{"formula": "MgCdZn2O4", "sg": "Pmm2", "xc": "RPBE", "remark": "doubtful", "reciprocal of the direction-averaged inverse hole effective mass [mₑ]": 0.653}